Relaxed structures from a DFT study of C on Si's site near the interface of SiO2 on 4H-SiC(11-20)

They can include metastable forms and reference structures, such as a clean host or a free molecule. Learned potentials proposed many of the starting structures, and made any amorphous part.

A periodic cell (C81H4O57Si105, charge -2), relaxed in r2SCAN:
247
Lattice="10.6618 0 0 0 10.0772 0 0.455 0.5969 26.1351" pbc="T T T"
C 8.007 2.148 0.489
Si 2.813 0.181 0.636
Si 7.909 0.238 0.65
C 2.808 2.102 0.599
Si 4.548 5.229 0.732
C 4.518 7.109 0.693
C 10.025 7.27 0.745
Si 6.283 7.794 0.681
Si 1.008 2.674 0.785
Si 6.282 2.761 0.82
C 0.916 4.572 0.792
C 6.312 4.649 0.847
Si 9.9 5.398 0.79
C 1.073 9.558 0.758
C 6.282 9.593 0.764
Si 1.149 7.714 0.883
Si 8.974 2.749 2.087
Si 0.077 0.208 2.215
Si 5.441 0.163 2.199
Si 3.679 2.693 2.204
C 7.241 7.15 2.243
Si 9.003 7.832 2.231
C 3.642 9.644 2.24
C 8.967 9.713 2.211
C 0.092 2.094 2.274
C 5.428 2.072 2.323
C 3.661 4.581 2.263
C 9.001 4.65 2.27
Si 1.893 5.199 2.296
Si 7.223 5.278 2.323
Si 3.693 7.75 2.265
C 1.952 7.069 2.379
C 8.111 2.12 3.727
Si 2.771 0.192 3.764
Si 8.096 0.221 3.752
C 2.763 2.087 3.767
Si 0.983 2.708 3.799
Si 6.329 2.712 3.806
C 0.994 4.592 3.832
C 6.331 4.605 3.842
Si 4.562 5.229 3.792
Si 9.884 5.242 3.801
C 4.59 7.128 3.797
C 9.889 7.146 3.791
Si 1.007 7.752 3.824
Si 6.363 7.778 3.779
C 0.995 9.641 3.778
C 6.325 9.655 3.814
Si 0.111 0.19 5.314
Si 5.449 0.192 5.325
C 0.108 2.083 5.345
Si 3.667 2.706 5.305
Si 8.996 2.716 5.287
C 3.67 4.597 5.339
C 9.003 4.604 5.345
Si 1.896 5.228 5.342
Si 7.227 5.237 5.347
C 7.238 7.129 5.337
Si 3.684 7.751 5.318
Si 9.006 7.761 5.32
C 3.668 9.638 5.324
C 8.995 9.651 5.318
C 5.444 2.087 5.356
C 1.904 7.124 5.359
Si 2.786 0.185 6.853
Si 8.115 0.19 6.852
C 2.782 2.081 6.859
C 8.114 2.086 6.855
Si 1.004 2.704 6.869
Si 6.336 2.707 6.874
C 1.012 4.593 6.888
C 6.344 4.596 6.891
Si 4.569 5.224 6.865
Si 9.899 5.228 6.866
C 4.574 7.119 6.862
C 9.904 7.125 6.869
Si 1.018 7.746 6.876
Si 6.35 7.749 6.859
C 1.008 9.634 6.869
C 6.339 9.635 6.879
C 5.453 2.077 8.424
C 10.782 2.078 8.422
Si 3.675 2.697 8.391
Si 9.007 2.702 8.393
C 3.685 4.587 8.413
C 9.017 4.591 8.411
Si 1.91 5.22 8.413
Si 7.241 5.222 8.41
C 1.915 7.116 8.415
C 7.247 7.116 8.402
Si 3.691 7.738 8.39
Si 9.021 7.742 8.399
C 3.679 9.626 8.403
C 9.009 9.632 8.402
Si 5.456 10.258 8.405
Si 10.785 10.261 8.402
C 2.788 2.065 9.928
C 8.12 2.072 9.946
Si 4.585 5.21 9.943
Si 9.917 5.215 9.936
C 4.592 7.104 9.92
C 9.924 7.111 9.939
Si 1.034 7.736 9.946
Si 6.368 7.734 9.931
C 6.347 9.624 9.949
Si 2.792 10.248 9.936
Si 8.124 10.253 9.936
Si 1.013 2.696 9.957
Si 6.344 2.694 9.957
C 1.031 4.584 9.963
C 6.361 4.583 9.957
C 1.014 9.627 9.951
Si 3.711 7.713 11.448
C 5.452 2.067 11.507
C 10.78 2.08 11.518
Si 3.677 2.681 11.454
Si 9.009 2.692 11.479
C 3.703 4.563 11.488
C 9.041 4.58 11.478
Si 1.936 5.212 11.495
Si 7.262 5.208 11.482
C 1.936 7.105 11.48
C 7.287 7.105 11.459
Si 9.058 7.736 11.477
C 3.685 9.604 11.479
C 9.013 9.623 11.477
Si 5.45 10.251 11.481
Si 10.79 10.257 11.49
C 2.751 2.032 12.937
C 4.659 7.032 12.921
C 8.094 2.042 13.019
C 6.389 4.564 13.04
Si 4.608 5.153 13.034
Si 9.961 5.226 12.993
C 9.966 7.109 13.025
Si 1.087 7.738 13.035
Si 6.395 7.732 12.97
C 1.012 9.613 13.026
C 6.318 9.623 13.012
Si 2.778 10.229 13.012
Si 8.096 10.222 13.012
Si 1.033 2.719 13.054
Si 6.341 2.682 13.06
C 1.095 4.618 13.072
Si 3.874 7.675 14.424
Si 3.583 2.584 14.465
Si 9 2.718 14.46
C 9.052 4.599 14.505
Si 7.3 5.287 14.517
C 7.276 7.145 14.508
C 3.737 9.517 14.504
C 9.005 9.549 14.493
Si 10.719 10.203 14.529
C 5.374 2.025 14.589
C 10.749 2.027 14.556
C 3.743 4.486 14.631
Si 2.011 5.322 14.627
C 2.092 7.204 14.56
Si 9.033 7.692 14.551
Si 5.468 10.205 14.608
H 8.519 9.925 15.401
H 2.9 2.057 15.659
O 4.778 7.246 15.753
O 3.087 9.475 15.833
O 0.428 2.465 15.922
O 5.498 2.668 15.905
O 6.453 4.983 15.878
O 0.98 5.072 15.856
Si 10.031 5.303 15.945
O 9.713 6.912 15.877
O 6.221 9.438 15.857
O 0.588 9.455 15.884
O 8.537 2.301 15.997
Si 5.011 4.256 16.044
Si 6.323 7.787 15.993
Si 1.817 8.399 16.008
Si 9.808 2.774 16.93
O 9.652 4.385 17.241
O 7.036 7.39 17.39
O 1.752 7.605 17.401
O 4.41 4.555 17.492
O 10.013 1.959 18.265
Si 7.126 8.037 18.906
O 8.493 8.912 18.941
Si 1.668 7.89 19.004
O 5.69 8.745 18.968
Si 4.629 4.396 19.092
O 0.434 8.894 19.215
O 6.199 4.445 19.425
O 3.086 8.501 19.387
O 4.024 3.032 19.601
Si 9.545 2.137 19.806
O 8.056 2.705 19.796
O 3.836 5.595 19.822
O 4.331 0.594 19.859
O 1.444 6.553 19.907
Si 4.469 9.102 19.947
Si 9.711 9.233 19.972
O 7.236 7.039 20.16
O 9.7 0.688 20.447
O 2.064 1.777 20.567
Si 3.698 1.832 20.636
O 10.482 3.164 20.599
Si 7.088 3.717 20.58
Si 2.547 5.747 20.802
O 7.055 10.012 21.152
Si 1.224 2.901 21.349
O 1.959 4.349 21.329
O 7.883 4.886 21.357
O 9.722 8.408 21.352
O 4.666 8.546 21.442
O 6.203 2.965 21.644
Si 7.217 6.328 21.617
O 3.054 6.576 22.099
O 4.136 1.915 22.154
O 5.698 6.278 22.198
Si 4.462 7.308 22.447
C 7.002 10.101 22.363
O 8.11 7.051 22.747
O 0.997 2.321 22.839
Si 9.004 8.383 22.791
O 6.01 0.54 23.037
Si 5.659 2.209 22.998
O 7.978 9.619 23.143
O 7.296 2.397 23.824
O 9.837 3.59 24.002
O 4.45 7.865 23.956
O 10.118 8.375 23.956
O 4.772 2.979 24.17
Si 0.74 3.134 24.206
O 2.201 3.953 24.358
O 7.512 4.812 24.401
Si 8.311 3.352 24.607
Si 3.669 3.661 25.114
Si 3.967 8.377 25.408
Si 10.246 9.056 25.425
O 7.441 7.525 25.531
O 0.936 10.009 25.537
O 3.893 10.019 25.489
O 9.08 10.147 25.535
O 4.247 5.138 25.568
Si 7.753 5.912 25.56
O 0.667 2.519 25.696
O 9.372 5.702 25.678
O 2.456 7.793 25.7
H 5.917 2.953 25.836
H 1.912 5.556 26.061

A periodic cell (C81H4O57Si105, charge -2), relaxed in r2SCAN:
247
Lattice="10.6618 0 0 0 10.0772 0 0.455 0.5969 26.1351" pbc="T T T"
C 8.065 2.135 0.522
Si 2.819 0.136 0.644
C 2.847 2.05 0.604
Si 7.941 0.202 0.662
Si 4.567 5.18 0.718
C 4.524 7.068 0.679
C 10.025 7.232 0.746
Si 6.288 7.767 0.674
Si 1.04 2.632 0.77
Si 6.323 2.741 0.837
C 0.936 4.53 0.778
Si 9.92 5.362 0.798
C 1.075 9.517 0.753
C 6.299 9.573 0.755
C 6.334 4.62 0.856
Si 1.146 7.677 0.89
Si 9.01 2.727 2.121
Si 5.455 0.134 2.198
Si 0.091 0.178 2.213
Si 3.701 2.658 2.204
C 7.247 7.126 2.24
Si 9.011 7.803 2.234
C 3.656 9.608 2.24
C 8.979 9.686 2.218
C 5.456 2.045 2.322
C 0.12 2.065 2.27
C 3.675 4.548 2.251
C 9.021 4.626 2.282
Si 1.906 5.166 2.29
Si 7.242 5.255 2.331
Si 3.702 7.714 2.262
C 1.959 7.036 2.382
C 8.129 2.097 3.738
Si 2.784 0.164 3.765
Si 8.107 0.197 3.76
C 2.783 2.06 3.766
Si 1.002 2.682 3.8
Si 6.346 2.69 3.813
C 1.008 4.567 3.83
C 6.345 4.583 3.843
Si 4.572 5.204 3.788
Si 9.9 5.222 3.811
C 4.598 7.102 3.795
C 9.898 7.125 3.796
Si 1.016 7.728 3.828
Si 6.37 7.754 3.78
C 1.006 9.616 3.777
C 6.335 9.632 3.814
Si 0.12 0.172 5.316
Si 5.457 0.173 5.327
C 0.121 2.065 5.345
Si 3.678 2.687 5.308
Si 9.009 2.698 5.299
C 3.68 4.578 5.335
Si 1.906 5.209 5.344
C 7.244 7.112 5.338
Si 3.691 7.731 5.319
Si 9.013 7.743 5.325
C 3.676 9.619 5.325
C 9.003 9.633 5.322
C 5.455 2.069 5.357
C 9.013 4.587 5.35
Si 7.236 5.219 5.352
C 1.911 7.105 5.363
Si 2.79 0.171 6.855
Si 8.12 0.178 6.857
C 2.789 2.067 6.859
C 8.121 2.074 6.861
Si 1.011 2.691 6.874
Si 6.343 2.694 6.879
C 1.018 4.58 6.889
C 6.349 4.583 6.892
Si 4.574 5.211 6.866
Si 9.905 5.216 6.873
C 4.578 7.106 6.862
C 9.907 7.112 6.874
Si 1.022 7.733 6.88
Si 6.354 7.736 6.862
C 1.012 9.622 6.871
C 6.344 9.623 6.881
C 5.455 2.069 8.427
C 10.785 2.071 8.427
Si 3.677 2.689 8.394
Si 9.009 2.694 8.403
C 3.687 4.579 8.411
C 9.019 4.583 8.415
Si 1.911 5.212 8.418
Si 7.243 5.214 8.414
C 1.914 7.108 8.42
C 7.247 7.109 8.406
Si 3.691 7.73 8.39
Si 9.021 7.735 8.405
C 3.679 9.618 8.403
C 9.01 9.624 8.406
Si 5.457 10.25 8.408
Si 10.787 10.253 8.407
C 2.786 2.063 9.93
Si 4.582 5.208 9.944
Si 9.915 5.212 9.943
C 4.589 7.102 9.918
C 9.92 7.109 9.945
Si 6.365 7.732 9.935
Si 2.79 10.246 9.937
Si 8.122 10.251 9.943
C 8.119 2.07 9.953
Si 1.011 2.693 9.967
Si 6.342 2.691 9.964
C 1.028 4.581 9.965
C 6.359 4.58 9.958
Si 1.03 7.734 9.952
C 1.011 9.626 9.954
C 6.344 9.622 9.951
Si 3.703 7.717 11.445
C 5.447 2.07 11.513
C 10.774 2.084 11.532
Si 3.67 2.684 11.459
Si 9.003 2.694 11.492
C 3.697 4.566 11.484
C 9.036 4.583 11.482
Si 1.93 5.213 11.499
Si 7.257 5.21 11.484
C 1.927 7.108 11.485
C 7.279 7.108 11.465
Si 9.05 7.738 11.485
C 3.678 9.607 11.477
C 9.007 9.626 11.482
Si 5.445 10.255 11.485
Si 10.783 10.261 11.497
C 2.741 2.041 12.94
C 4.649 7.039 12.912
C 8.09 2.05 13.033
C 6.382 4.573 13.037
Si 4.6 5.161 13.029
Si 9.954 5.231 12.999
C 9.951 7.115 13.033
Si 1.071 7.747 13.042
Si 6.385 7.741 12.977
C 1 9.622 13.032
C 6.31 9.633 13.016
Si 2.766 10.239 13.009
Si 8.088 10.229 13.02
Si 1.023 2.726 13.08
Si 6.335 2.691 13.072
C 1.086 4.625 13.074
Si 3.846 7.686 14.402
Si 3.57 2.599 14.472
Si 8.989 2.727 14.487
C 9.046 4.608 14.507
Si 7.298 5.298 14.51
C 7.258 7.158 14.522
C 3.724 9.529 14.491
C 8.993 9.557 14.501
Si 10.707 10.214 14.542
C 5.358 2.042 14.603
C 10.736 2.036 14.598
C 3.731 4.502 14.616
Si 1.999 5.333 14.629
C 2.071 7.214 14.562
Si 9.017 7.7 14.565
Si 5.452 10.219 14.609
H 8.504 9.936 15.407
H 2.868 2.085 15.66
O 4.733 7.245 15.725
O 3.074 9.498 15.816
O 5.457 2.693 15.92
O 6.458 4.982 15.864
O 0.967 5.069 15.854
O 9.695 6.916 15.887
O 6.189 9.443 15.859
O 0.575 9.458 15.888
O 8.501 2.32 16.014
O 0.384 2.444 15.986
Si 4.998 4.297 16.031
Si 10.018 5.305 15.956
Si 6.264 7.792 15.996
Si 1.813 8.416 16.015
Si 9.753 2.774 16.992
O 9.625 4.4 17.25
O 6.83 7.388 17.444
O 1.761 7.651 17.421
O 4.423 4.725 17.45
O 9.866 2.003 18.357
O 3.709 2.763 18.926
Si 4.357 4.228 18.993
Si 6.929 8.034 18.953
Si 1.631 8.08 18.996
O 8.352 8.794 18.978
O 5.576 8.907 19.05
O 10.95 8.957 19.117
O 2.964 8.919 19.273
O 5.845 4.155 19.594
O 3.515 5.311 19.823
Si 9.415 2.093 19.929
O 7.886 2.616 19.9
Si 9.593 9.176 19.95
O 1.489 6.832 19.994
Si 4.346 9.245 20.045
O 6.976 6.939 20.134
O 1.622 1.671 20.154
Si 3.229 1.937 20.253
O 4.269 0.722 20.401
O 9.408 0.588 20.466
Si 6.865 3.557 20.685
Si 2.315 5.712 20.846
O 10.303 2.989 20.862
Si 1.275 2.873 21.337
O 1.321 4.557 21.273
O 9.688 8.331 21.329
O 6.781 9.628 21.304
O 7.638 4.786 21.39
O 4.389 8.38 21.39
O 3.088 2.894 21.527
Si 7.061 6.267 21.607
O 6.073 2.762 21.84
O 2.952 6.376 22.193
O 5.585 6.22 22.267
Si 4.31 7.195 22.461
C 6.913 9.927 22.466
O 8.017 7.006 22.69
O 1.012 2.181 22.84
Si 8.971 8.299 22.763
O 7.978 9.578 23.172
O 5.993 10.598 23.162
Si 6.08 2.168 23.331
O 4.382 7.837 23.942
O 7.57 2.312 23.979
O 10.068 8.296 23.952
O 4.781 2.727 24.129
O 9.983 3.639 24.063
Si 0.851 3.036 24.168
O 2.308 3.849 24.337
O 7.568 4.727 24.439
Si 8.532 3.385 24.752
Si 3.743 3.548 25.101
Si 3.951 8.334 25.404
Si 10.248 9.003 25.408
O 4.355 5.021 25.53
O 7.444 7.492 25.519
O 0.948 9.945 25.525
O 3.894 9.975 25.496
O 9.103 10.116 25.542
Si 7.758 5.883 25.566
O 0.743 2.446 25.68
O 9.374 5.664 25.699
O 2.451 7.74 25.716
H 5.965 2.921 25.851
H 1.927 5.512 26.041

A periodic cell (C81H4O57Si105), relaxed in r2SCAN:
247
Lattice="10.6618 0 0 0 10.0772 0 0.455 0.5969 26.1351" pbc="T T T"
Si 2.817 0.162 0.638
C 2.836 2.075 0.601
C 8.118 2.26 0.556
C 4.578 7.12 0.648
Si 4.577 5.211 0.704
C 10.039 7.222 0.722
Si 6.384 7.714 0.654
C 1.073 9.525 0.737
Si 1.026 2.643 0.771
Si 6.339 2.789 0.828
C 0.941 4.536 0.772
C 6.331 4.642 0.825
Si 9.924 5.351 0.792
Si 1.165 7.682 0.884
C 6.584 9.601 0.865
Si 0.06 0.187 2.176
Si 3.702 2.687 2.201
Si 9.008 2.729 2.161
C 3.686 4.575 2.233
C 7.252 7.121 2.242
Si 9.017 7.764 2.231
C 3.711 9.635 2.203
Si 5.51 0.196 2.257
C 0.111 2.065 2.261
C 5.471 2.078 2.306
C 9.023 4.634 2.283
Si 1.912 5.178 2.287
Si 7.242 5.247 2.325
Si 3.73 7.732 2.25
C 8.962 9.599 2.324
C 1.983 7.053 2.369
Si 2.794 0.184 3.748
C 2.79 2.075 3.75
C 8.126 2.099 3.75
C 1.001 9.623 3.745
Si 8.091 0.206 3.787
Si 1.004 2.687 3.797
Si 6.351 2.708 3.824
C 1.014 4.571 3.818
C 6.345 4.593 3.833
Si 4.573 5.218 3.788
Si 9.905 5.221 3.816
C 4.604 7.115 3.785
C 9.911 7.118 3.792
Si 1.025 7.733 3.821
Si 6.372 7.751 3.792
C 6.334 9.634 3.826
Si 0.122 0.181 5.311
Si 5.442 0.186 5.342
C 0.123 2.072 5.335
C 5.453 2.079 5.349
Si 3.676 2.7 5.309
Si 9.011 2.704 5.311
C 3.68 4.59 5.325
C 9.014 4.592 5.346
Si 1.904 5.217 5.344
C 7.248 7.119 5.332
Si 3.687 7.739 5.318
Si 9.019 7.748 5.326
C 3.664 9.629 5.31
C 9.006 9.638 5.327
Si 7.239 5.226 5.355
C 1.91 7.114 5.352
Si 2.782 0.182 6.853
Si 8.116 0.187 6.866
C 2.786 2.077 6.851
C 8.118 2.081 6.859
Si 1.01 2.7 6.875
Si 6.341 2.704 6.882
C 1.016 4.589 6.882
C 6.347 4.592 6.885
Si 4.571 5.221 6.866
Si 9.903 5.223 6.875
C 4.575 7.116 6.854
C 9.906 7.119 6.867
Si 1.019 7.741 6.878
Si 6.351 7.743 6.864
C 1.008 9.63 6.86
C 6.339 9.631 6.873
C 5.45 2.078 8.419
C 10.78 2.079 8.42
Si 3.673 2.7 8.393
Si 9.005 2.704 8.404
C 3.683 4.588 8.405
C 9.014 4.592 8.409
Si 1.907 5.221 8.416
Si 7.239 5.223 8.415
C 1.91 7.117 8.411
C 7.242 7.117 8.4
Si 3.686 7.739 8.39
Si 9.017 7.743 8.403
C 3.674 9.628 8.394
C 9.005 9.631 8.403
Si 5.45 10.26 8.408
Si 10.781 10.262 8.404
C 2.779 2.072 9.923
C 8.112 2.079 9.944
Si 4.576 5.217 9.944
Si 9.909 5.223 9.94
C 4.582 7.111 9.916
C 9.914 7.117 9.938
Si 1.024 7.743 9.945
Si 6.358 7.741 9.934
C 1.004 9.635 9.948
C 6.337 9.63 9.945
Si 2.782 10.256 9.934
Si 8.114 10.261 9.94
Si 1.006 2.703 9.966
Si 6.336 2.701 9.96
C 1.022 4.59 9.959
C 6.352 4.59 9.955
Si 3.696 7.726 11.445
C 5.436 2.079 11.504
C 10.766 2.094 11.531
Si 3.66 2.693 11.456
Si 8.996 2.705 11.481
C 3.688 4.575 11.482
C 9.027 4.593 11.476
Si 1.922 5.223 11.495
Si 7.25 5.22 11.485
C 1.921 7.117 11.475
C 7.273 7.117 11.461
Si 9.043 7.748 11.477
C 3.669 9.616 11.473
C 8.999 9.635 11.476
Si 5.434 10.264 11.479
Si 10.774 10.271 11.493
C 2.728 2.048 12.937
C 4.643 7.047 12.916
C 8.076 2.06 13.013
C 6.371 4.583 13.042
Si 4.59 5.171 13.027
Si 9.942 5.245 12.991
C 9.945 7.127 13.024
Si 1.064 7.756 13.026
Si 6.377 7.751 12.972
C 0.99 9.633 13.031
C 6.299 9.641 13.01
Si 2.757 10.246 13.007
Si 8.077 10.24 13.009
Si 1.01 2.737 13.083
Si 6.323 2.7 13.059
C 1.073 4.634 13.07
Si 3.849 7.692 14.411
Si 3.559 2.605 14.463
Si 8.965 2.744 14.459
C 9.029 4.624 14.5
Si 7.277 5.312 14.52
C 2.068 7.218 14.541
C 7.253 7.172 14.521
C 3.715 9.534 14.494
C 8.979 9.57 14.492
Si 10.69 10.227 14.537
C 5.348 2.05 14.586
C 10.709 2.047 14.609
C 3.717 4.51 14.619
Si 1.984 5.338 14.621
Si 9.012 7.715 14.55
Si 5.441 10.233 14.599
H 8.487 9.947 15.396
H 2.862 2.091 15.658
O 0.951 5.069 15.85
O 4.745 7.272 15.751
O 3.052 9.495 15.819
O 5.468 2.7 15.9
O 6.426 5.019 15.887
Si 10.005 5.325 15.938
O 9.691 6.936 15.878
O 0.553 9.469 15.89
O 6.187 9.477 15.858
O 0.32 2.443 16.019
O 8.43 2.354 15.977
Si 4.983 4.289 16.019
Si 6.28 7.829 15.986
Si 1.783 8.416 15.967
Si 9.66 2.817 16.96
O 9.586 4.436 17.242
O 1.701 7.586 17.338
O 6.917 7.493 17.445
O 4.366 4.588 17.472
O 9.637 2.064 18.352
Si 1.767 7.76 18.936
Si 7.157 8.15 18.916
O 8.619 8.87 18.948
Si 4.588 4.224 19.022
O 3.355 7.954 19.232
O 5.857 9.103 19.15
O 4.194 2.695 19.299
O 0.672 8.905 19.308
O 6.145 4.373 19.414
O 3.607 10.358 19.657
O 1.397 6.441 19.806
Si 9.314 2.089 19.93
O 3.683 5.165 19.945
Si 4.409 8.999 19.864
Si 9.873 9.185 19.951
O 7.774 2.462 20.214
O 7.166 7.119 20.154
Si 3.378 1.72 20.269
O 1.817 2.103 20.258
O 9.735 0.632 20.44
O 10.186 3.174 20.737
Si 6.915 3.736 20.692
Si 2.428 5.68 20.809
Si 1.004 2.991 21.331
O 7.79 4.92 21.345
O 9.788 8.324 21.313
O 4.635 8.641 21.428
O 1.657 4.454 21.505
Si 7.15 6.379 21.59
O 3.848 1.727 21.818
O 5.85 3.337 21.83
O 2.998 6.634 21.988
O 5.629 6.327 22.155
Si 4.394 7.353 22.385
O 6.23 0.941 22.552
O 8.006 9.737 22.605
Si 5.138 2.175 22.666
O 8.029 7.106 22.737
Si 8.994 8.39 22.708
O 1.032 2.255 22.784
C 6.888 10.104 23.241
O 4.357 7.859 23.907
O 10.078 8.347 23.903
O 10.054 3.744 24.006
O 4.649 2.711 24.103
Si 0.884 3.102 24.155
O 2.31 3.919 24.311
O 6.51 9.645 24.289
O 7.595 4.646 24.404
O 7.991 1.973 24.452
Si 8.667 3.435 24.82
Si 3.715 3.585 25.123
Si 3.982 8.375 25.379
Si 10.29 8.983 25.383
O 4.369 5.04 25.516
Si 7.777 5.837 25.525
O 7.526 7.455 25.516
O 0.975 9.947 25.501
O 3.925 10.021 25.492
O 9.15 10.078 25.474
O 0.757 2.465 25.64
O 9.392 5.621 25.678
O 2.494 7.767 25.716
H 6.034 2.859 25.822
Si 8.173 1.173 25.948
H 1.926 5.523 26.033

A periodic cell (C81H4O57Si105, charge -2), relaxed in r2SCAN:
247
Lattice="10.6618 0 0 0 10.0772 0 0.455 0.5969 26.1351" pbc="T T T"
Si 2.808 0.141 0.648
C 2.829 2.065 0.61
C 8.07 2.234 0.563
Si 6.311 7.811 0.614
C 6.262 9.639 0.641
Si 4.559 5.216 0.714
C 4.527 7.1 0.651
C 10.018 7.227 0.745
Si 1.02 2.636 0.805
Si 6.314 2.806 0.836
C 0.926 4.533 0.787
C 6.317 4.66 0.841
Si 9.904 5.364 0.809
C 1.066 9.531 0.782
Si 1.132 7.689 0.902
Si 5.497 0.166 2.147
Si 3.704 2.675 2.209
Si 8.995 2.702 2.155
C 3.673 4.565 2.244
C 7.243 7.163 2.213
Si 9.018 7.852 2.244
C 3.679 9.627 2.23
Si 0.069 0.161 2.252
C 0.116 2.062 2.289
C 5.461 2.072 2.307
C 9.013 4.626 2.289
Si 1.902 5.178 2.295
Si 7.243 5.289 2.316
Si 3.707 7.734 2.251
C 9.059 9.64 2.33
C 1.964 7.047 2.383
Si 8.14 0.185 3.727
Si 2.805 0.168 3.766
C 2.792 2.068 3.766
C 8.129 2.095 3.76
Si 1.007 2.683 3.804
Si 6.358 2.699 3.806
C 1.013 4.567 3.834
C 6.347 4.597 3.831
Si 4.577 5.219 3.782
Si 9.902 5.225 3.814
C 4.602 7.115 3.787
C 9.91 7.106 3.806
Si 1.019 7.738 3.834
Si 6.376 7.774 3.758
C 1.049 9.623 3.803
C 6.346 9.645 3.783
Si 0.126 0.17 5.316
Si 5.476 0.18 5.304
Si 3.686 2.694 5.302
Si 9.011 2.697 5.302
C 3.685 4.586 5.333
Si 1.91 5.216 5.341
Si 7.242 5.229 5.34
C 7.249 7.122 5.327
Si 3.698 7.741 5.311
Si 9.023 7.754 5.317
C 3.698 9.628 5.328
C 9.008 9.639 5.349
C 0.126 2.067 5.352
C 5.462 2.078 5.351
C 9.014 4.586 5.355
C 1.922 7.109 5.368
Si 2.8 0.177 6.847
Si 6.362 7.745 6.848
Si 8.131 0.18 6.858
C 2.794 2.074 6.859
C 8.125 2.077 6.87
Si 1.016 2.695 6.87
Si 6.35 2.7 6.87
C 1.022 4.585 6.891
C 6.353 4.59 6.889
Si 4.58 5.219 6.858
Si 9.908 5.222 6.866
C 4.586 7.113 6.861
C 9.913 7.116 6.878
Si 1.027 7.739 6.875
C 1.022 9.627 6.88
C 6.353 9.63 6.874
C 5.458 2.076 8.423
C 10.788 2.076 8.431
Si 3.681 2.696 8.386
Si 9.012 2.701 8.396
C 3.69 4.586 8.411
C 9.022 4.59 8.416
Si 1.915 5.218 8.411
Si 7.247 5.222 8.405
C 1.921 7.114 8.421
C 7.252 7.116 8.403
Si 3.697 7.737 8.383
Si 9.027 7.743 8.397
C 3.686 9.625 8.404
C 9.016 9.63 8.419
Si 5.463 10.257 8.394
Si 10.791 10.258 8.404
C 2.788 2.069 9.929
Si 4.585 5.215 9.936
Si 9.917 5.221 9.934
C 4.593 7.109 9.921
C 9.925 7.115 9.946
Si 1.034 7.741 9.942
Si 6.369 7.74 9.925
C 6.348 9.629 9.948
Si 2.793 10.253 9.93
Si 8.126 10.258 9.937
C 8.12 2.077 9.951
Si 1.014 2.7 9.962
Si 6.344 2.699 9.952
C 1.03 4.588 9.966
C 6.361 4.588 9.958
C 1.015 9.633 9.96
Si 3.707 7.724 11.44
C 5.444 2.078 11.507
C 10.773 2.092 11.538
Si 3.668 2.691 11.451
Si 9.003 2.703 11.477
C 3.698 4.573 11.485
C 9.037 4.591 11.479
Si 1.931 5.221 11.491
Si 7.259 5.219 11.478
C 1.931 7.115 11.481
C 7.283 7.115 11.465
Si 9.053 7.747 11.473
C 3.68 9.614 11.479
C 9.009 9.634 11.485
Si 5.446 10.262 11.472
Si 10.784 10.269 11.492
C 2.735 2.047 12.94
C 4.654 7.046 12.919
C 8.084 2.059 13.017
C 6.38 4.582 13.044
Si 4.599 5.169 13.021
Si 9.951 5.244 12.986
C 9.956 7.126 13.028
Si 6.388 7.75 12.968
Si 1.075 7.755 13.023
C 1 9.632 13.037
C 6.31 9.64 13.011
Si 2.767 10.244 13.004
Si 8.088 10.239 13.008
Si 1.017 2.736 13.082
Si 6.331 2.699 13.053
C 1.083 4.633 13.073
Si 3.861 7.691 14.409
Si 3.568 2.605 14.459
Si 8.972 2.745 14.457
C 9.037 4.625 14.5
Si 7.285 5.313 14.517
C 2.079 7.217 14.542
C 7.262 7.173 14.524
Si 9.022 7.715 14.547
C 3.725 9.533 14.493
C 8.989 9.57 14.496
Si 10.7 10.226 14.537
C 5.356 2.049 14.582
C 10.716 2.047 14.613
C 3.727 4.509 14.619
Si 1.993 5.337 14.617
Si 5.451 10.232 14.591
H 8.498 9.946 15.402
H 2.878 2.095 15.66
O 0.961 5.069 15.85
O 4.756 7.277 15.755
O 3.061 9.497 15.819
O 5.484 2.699 15.897
O 6.435 5.021 15.887
Si 10.015 5.327 15.933
O 9.7 6.938 15.879
O 0.563 9.469 15.893
O 6.196 9.482 15.857
O 0.323 2.443 16.028
O 8.434 2.36 15.977
Si 4.993 4.286 16.015
Si 6.292 7.834 15.988
Si 1.794 8.415 15.963
Si 9.66 2.823 16.963
O 9.593 4.444 17.24
O 1.714 7.583 17.331
O 6.929 7.508 17.447
O 4.372 4.579 17.465
O 9.623 2.079 18.357
Si 1.775 7.759 18.931
Si 7.163 8.155 18.93
Si 4.6 4.218 19.019
O 8.626 8.873 18.966
O 3.362 7.962 19.223
O 5.86 9.107 19.156
O 4.178 2.699 19.298
O 0.678 8.904 19.289
O 6.162 4.359 19.387
O 3.614 10.363 19.642
O 1.407 6.431 19.783
Si 9.32 2.102 19.944
O 3.701 5.18 19.921
Si 4.41 9.004 19.875
Si 9.89 9.186 19.966
O 7.161 7.114 20.15
O 7.783 2.478 20.231
Si 3.385 1.716 20.285
O 1.819 2.083 20.281
O 9.761 0.643 20.423
O 10.204 3.187 20.73
Si 6.91 3.75 20.7
Si 2.442 5.677 20.793
O 7.783 4.936 21.343
O 9.843 8.332 21.325
Si 1.012 2.985 21.354
O 4.623 8.652 21.435
O 1.683 4.445 21.48
Si 7.157 6.401 21.61
O 3.872 1.706 21.818
O 5.801 3.38 21.799
O 3.003 6.643 21.951
O 5.636 6.357 22.162
Si 4.385 7.364 22.407
O 6.319 1.035 22.481
O 8.08 9.79 22.54
Si 5.159 2.19 22.671
O 8.06 7.141 22.714
Si 9.031 8.426 22.726
O 1.02 2.264 22.8
C 6.879 10.068 23.085
O 4.262 7.813 23.921
O 10.097 8.377 23.923
O 6.362 9.425 23.948
O 10.013 3.709 24.023
O 4.636 2.722 24.087
Si 0.854 3.103 24.192
O 2.296 3.904 24.313
O 7.586 4.656 24.415
O 7.916 1.96 24.464
Si 8.613 3.393 24.848
Si 3.705 3.578 25.144
Si 3.925 8.361 25.402
Si 10.221 9.011 25.442
O 9.004 10.022 25.435
O 4.346 5.039 25.521
Si 7.756 5.856 25.541
O 7.467 7.464 25.501
O 3.843 10.001 25.461
O 0.88 9.999 25.575
O 0.742 2.474 25.67
O 9.374 5.644 25.69
O 2.428 7.762 25.717
H 5.98 2.962 25.822
Si 8.021 1.104 25.995
H 1.915 5.521 26.052
